rev-vdW-DF2 run on bilayer of ZrSSe (Se-Zr-S from the bottom) on GaSe midway between AbbA BcA and AbbA CaB stacking, sites lettered from the bottom, anions in capitals, strained to a common lattice (remark: not checked against measurements; sensitive to the choice of valence shells) finished: energy measured from the AbbA BcA stacking sequence = 20.80 meV per unit cell, vertical distance between the nearest atomic planes of adjacent layers = 3.234 Å
HSE06-D3(BJ) on r2SCAN+rVV10 geometries run on parallel bilayer of MgCl2 on GaS in AbbA AbC stacking, sites lettered from the bottom, anions in capitals, strained to a common lattice (remark: not checked against measurements; sensitive to the layer spacing, which this method didn't relax) finished: energy measured from the AbbA BcA stacking sequence = 65.91 meV per unit cell